Computed values

[HSE06] SbFeO3 (R3c, #161): total magnetic moment per atom = 0.00 μB per atom